We ran OFR2 on Ca₂HfSe₄ (I4/mmm) and found that its electronic density of states near the Fermi level (within about 0.2 eV) is 0.054 states/eV per atom.

We ran HISS+SOC on chalcopyrite copper gallium telluride and found that its calculated energy band gap is 1.55 eV. In the lab, CuGaTe2 (I-42d) shows a band gap of 1.23 eV (chalcopyrite).

When TiSiC₂ (P-4m2) is calculated with r2SCAN, the CBM effective mass is 0.47 m_e.

When MgTi₂Zn (P4mm) is calculated with HSE06, the calculated energy band gap is 0.00 eV.

When CaNi₄AsP₂ (P4/mmm) is calculated with r²SCAN+rVV10, the cell volume per atom is 13.6 Å^3/atom.

We ran r2SCAN on Ba3MgC4N8 (R-3m) and found that its cell volume per atom is 17.5 Å^3/atom.

We ran r²SCAN+D3(BJ) on 1T-tantalum disulfide (+3.6% [11-20] uniaxial strain) and found that its electronic density of states near the Fermi level (within about 0.2 eV) is 0.536 states/eV per atom, its ⟨v_F⟩ is 5.155 10⁵ m/s, its elastic strain energy is 11.60 meV/atom and its uniaxial stress σ (positive in tension) is 5.229 GPa.

When AlB₂P₂As (I-4m2) (+3% equibiaxial strain in (100)) is calculated with r2SCAN, the softest optical mode frequency at q = 0 (negative if unstable) is 161.2 cm^-1, the orientation-averaged phonon thermal conductivity at 300 K is 91.36 W/(m·K), the phonon thermal conductivity perpendicular to the c-axis at 300 K is 109.2 W/(m·K) and the direction-averaged lattice contribution to the thermal conductivity at 300 K with every element isotopically pure is 93.19 W/(m·K).

When CdGa2PbAs4 (I-42m) is calculated with LDA, the softest optical mode frequency at q = 0 (negative if unstable) is 54.22 cm^-1.

When Li2Ga2Se3Te (C2) is calculated with LDA, the CBM effective mass is 0.22 m_e.

When Ti₂Se₃Te (P-6m2) is calculated with LDA, the cell volume per atom is 21.6 Å^3/atom.

We ran MACE-MPA-0 (machine-learned potential) on In₃AlSb₃As (Pmm2) and found that its cell volume per atom is 32.5 Å^3/atom.

When Sc₃InN₄ (Pm-3m) (at 3 gigapascals) is calculated with GW (G₀W₀@HSE06), the calculated lowest direct band-gap energy E_dir is 1.644 eV.

When Al₄PAs₃ (P-4m2) is calculated with HSE06, the calculated lowest direct band-gap energy E_dir is 2.129 eV.

We ran PET-OMAD-S (machine-learned potential) on Mg₄YSc₃Ir₂ (Amm2) (-1.5% equibiaxial strain in (010)) and found that its cell volume per atom is 20.7 Å^3/atom.

We ran PET-OMAD-S (machine-learned potential) on RbBeSb (P-6m2) (remark: without LO-TO splitting) and found that its highest Γ-point phonon frequency is 484 cm^-1.